DFT results

| compound | space group | system | method | remark | γ_surf [J/m²] |
|---|---|---|---|---|---|
| CsRbHOCl (010) | Cm, no. 8 | d_slab = 6.5 Å | r2SCAN+D4 | - | 0.35 |
| Ag₈Zn₂Ga (001) | C2/m, no. 12 | d_slab = 12.2 Å | r2SCAN+SOC | doubtful: it includes the strain energy of another functional's geometry | 1.14 |
| ZrNb2Mo | P4/mmm | (110) surface, 4.6 Å film | DFT-PBEsol | - | 2.21 |
| CrRh (100) | Cmmm, no. 65 | d_slab = 8.6 Å | DFT-HSE06 | doubtful: it includes the strain energy of another functional's geometry | 3.04 |